DFT results

P1 Sn1 Te2 Y4 (P2/m, No. 10), neutral vacancy on the Te sublattice (VTe) (site 1 of 2), 32-atom host supercell / BEEF-vdW / DOS near E$_{F}$ (about ±0.4 eV) 0.421 states/eV per atom
Nb1 O6 Pb2 Zr1 (R3m, No. 160), Ga substituting for Pb (GaPb) (site 1 of 2), 1 in every 8 substituted / r2SCAN / DOS near E$_{F}$ (about ±0.4 eV) 0.320 states/eV per atom
Mg2 S1 Se2 Zn1 (Cmc2$_{1}$, No. 36), Cd substituting for Zn (CdZn), 1 in every 8 substituted / HSE06 / lattice constant a 12.39 Å / b lattice parameter 7.106 Å / lattice parameter c 6.618 Å / average of the 4 shortest interatomic distances from the doping site 2.581 Å / change in average atomic volume 0.983 %
LaZr15Si8 (Imm2) / r2SCAN / lattice constant a 9.538 Å / b lattice parameter 10.71 Å / lattice parameter c 9.340 Å
Al1 In3 P1 Sb3 (R3m, No. 160), Bi substituting for Sb (BiSb) (next to 1 Al and 3 In), 8.33% Bi-doped / PBEsol / DOS near E$_{F}$ (about ±0.4 eV) 0.070 states/eV per atom
Ni1 Pt3(11-20) slab (R-3m, No. 166), 6.8 Å thick layer / HSE03 / calculated energy band gap 0.00 eV
Sc3Ga2Al3N8 (P3m1) / HISS / calculated largest energy gap near the Fermi level 4.610 eV / calculated ε(lowest unoccupied) − ε(highest occupied) 4.610 eV
Bi1 O6 Pb2 Ru1, (001)-oriented slab, approximately 8 Å thick, indexed in the ordered unit cell, with Ba on the outermost Pb sites / PBEsol / highest spin moment of any atom 1.441 μB
Cu2 Ga1 Rh1 Sc4(10-10) slab (R-3m, No. 166), 5.3 Å thick layer / r2SCAN / DOS near E$_{F}$ (about ±0.2 eV) 0.741 states/eV per atom
PdNiIn2Bi (P3m1) / PBEsol / bulk modulus B$_{0}$ 91 GPa
Co2 Mo1 Rh3 Ru1 Ta1 (Pm, No. 6) / SOGGA / DOS near E$_{F}$ (about ±0.4 eV) 0.806 states/eV per atom / enthalpy of mixing ΔH$_{mix}$ from the Amm2 end members TaMoRuCo$_{5}$ and TaMoRuRh$_{5}$ 31.24 meV per atom
Ga3 In5 S3 Se5 (P3m1, No. 156) / BEEF-vdW / enthalpy of formation -0.55 eV/atom